r2SCAN meta-GGA run on NdCuSb₂ [No. 129], (112) face finished: surface energy = 0.81 J/m2
DD-r2SCANH with spin-orbit coupling run on LaYTi₂O₅S₂ [No. 107] finished: computed band gap = 2.16 eV
HSE06, on the structure from r2SCAN run on Gd2Te2O7 [Fd-3m] finished: electronic permittivity in HSE06 = 6.00
r2SCAN+rVV10 run on TaRu₃C [No. 221], (110) face finished: surface energy = 2.52 J/m2
r2SCAN meta-GGA run on Fe₃Te [No. 129] (remark: the magnetic order is undecided) finished: magnetic moment = 2.13 μB/atom
r2SCAN meta-GGA run on Li₄FeIr₂O₈ [No. 139] finished: volume = 9.1 Å³/atom
r2SCAN+D4 run on GeSe₂S₈O₁₈F₆ [No. 2] finished: volume = 15.5 Å³/atom
r2SCAN+rVV10 run on Cs₂MgCd₂Te₄ [No. 62], temperature: 300 finished: lattice thermal conductivity in its best direction at 300 K by the Boltzmann equation in r2SCAN = 0.41 W/(m K), mean lattice thermal conductivity with one isotope of each element at 300 K by the Boltzmann equation in r2SCAN = 0.35 W/(m K), share of the heat-carrying phonons' scattering that is by four-phonon collisions at 300 K by the Boltzmann equation in r2SCAN = 16.9 %, free path beyond which half of the heat is carried at 300 K by the Boltzmann equation in r2SCAN = 10.4 nm, lattice thermal conductivity along a at 300 K by the Boltzmann equation in r2SCAN = 0.25 W/(m K), lattice thermal conductivity along b at 300 K by the Boltzmann equation in r2SCAN = 0.41 W/(m K)
Boltzmann equation in PET-MAD, on a structure that the potential relaxed and DFT didn't run on SrO [No. 225], temperature: 300, grain: 20 finished: mean lattice thermal conductivity at 300 K by the Boltzmann equation in a learned potential = 12.93 W/(m K), lattice thermal conductivity in its best direction at 300 K by the Boltzmann equation in a learned potential = 12.93 W/(m K), lattice thermal conductivity in its worst direction at 300 K by the Boltzmann equation in a learned potential = 12.93 W/(m K), ratio of the best direction's lattice thermal conductivity to the worst's at 300 K by the Boltzmann equation in a learned potential = 1.00, mean lattice thermal conductivity with one isotope of each element at 300 K by the Boltzmann equation in a learned potential = 12.97 W/(m K), mean width of the phonons, as a share of their frequency, at 300 K by the Boltzmann equation in a learned potential = 3.02 % [lab value: thermal conductivity 0.12 W/(cm K) (rocksalt, 298 K)]
r2SCAN meta-GGA run on V₂CSb [No. 194] finished: root-mean-square Fermi velocity = 3.87 10⁵ m/s
r2SCAN meta-GGA run on LiNi₆O₇ [No. 12] finished: formation energy = -1.25 eV/atom
r2SCAN+rVV10 run on YBiSe₂ [No. 166] finished: density = 6.15 g/cm³, energy above competing phases = 175 meV/atom, cohesive energy = 4.36 eV/atom, states at Fermi level = 0.18 per eV per atom
r2SCAN+U run on T′-phase La₂CuO₄ finished: bulk modulus = 139 GPa [lab value: La2CuO4 (Cmce): bulk modulus 113 GPa (single crystal, 297 K, from measured elastic stiffnesses, parallelepiped resonance)]
r2SCAN+U run on BaHfSe3 [P63/mmc] finished: magnetic moment = 0.00 μB/atom
SCAN run on ZrNb₂ON₄ [No. 36] finished: computed band gap = 1.43 eV
r2SCAN+rVV10 run on Cs₂CdSn [No. 84] finished: density = 4.45 g/cm³, energy above competing phases = 56 meV/atom, cohesive energy = 1.84 eV/atom